First-principles data

With PBEsol on rescaled r2SCAN geometries, we obtain for (111) cleavage with P replacing Ir atoms at the fracture plane in cubic Ir (Fm-3m, No. 225) (3.91 P atoms/nm² (1 per 4 primitive surface cells), charge-neutral supercell, cleaved between atomic layers 2.22 Å apart) (remark: the same calculation in r2SCAN missed its lab check) a relaxed ΔW_sep per P atom (bulk-to-surface E_seg, negative if embrittling) of -1.34 eV and a relative change in relaxed work of separation with respect to the pure crystal of -15.9 %. Calculations on AlCl3 adsorbed on Al/Sc-terminated Al3Sc(111) precovered with 4.3 N(CH3)2 per nm² (1.16 nm² cell) with optB88-vdW//rev-vdW-DF2 (remark: the same calculation in rev-vdW-DF2 missed its lab check on clean surfaces; the layer rearranges into a higher form than its reference, and a lower one may exist) yield an adsorption energy E_ads (negative = bound) of -1.43 eV.